First-principles data

amorphous InGaZnO4 cooled from the melt at 3 K/ps, Ga atom (bonded to 4 O; 3.95 Å from the defect) at an O vacancy with one H 2.4 Å away (charge -1; as H on metal; the missing O was bonded to 2 Ga and 1 Zn; the metals nearest to the vacant site are Zn at 1.4 Å, Ga at 1.4 Å, Ga at 2.0 Å, Zn at 3.4 Å and Zn at 3.7 Å) | LAK on r2SCAN geometries (remark: such values missed their lab check; a learned potential made the glass; it may ionize in a larger cell; metals trap two of the electrons, and in HSE06 such forms are almost never as stable as charge +1) | ⁷¹Ga QCC (C_Q): -8.9 MHz
amorphous Ga2O3, Ga atom (bonded to 5 O; to 4 O without the defect; 2.85 Å from the defect) at interstitial H (charge -1; as a hydroxyl; nearest metals Ga at 2.4 Å, Ga at 2.5 Å, Ga at 2.6 Å, Ga at 2.6 Å and Ga at 2.9 Å) | LAK on r2SCAN geometries (remark: such values missed their lab check; a learned potential made the glass; metals trap two of the electrons; includes a lasting rearrangement of the glass; the sign means little, as η is near 1) | ⁷¹Ga QCC (C_Q): 8.0 MHz